First-principles data

Within DFT (r2SCAN), the (100) surface of perovskite calcium ferrate(IV) in Pnma (film thickness 7.9 Å) is found to have a vacuum work function of 6.0 eV. The (001) surface of VCoO$_{4}$ in C2/m (film thickness 5.9 Å) was studied in DFT-PBEsol (remark: doubtful), where its vacuum work function equals 5.9 eV. Within DFT (LDA), the (101) surface of Al$_{3}$ZnRu$_{2}$ in P4/mmm (film thickness 11.7 Å) is found to have a vacuum work function of 4.2 eV. The (110) surface of PdRuAs in F$\bar{4}$3m (film thickness 6.1 Å) was studied in DFT (LDA), where its vacuum work function equals 5.1 eV.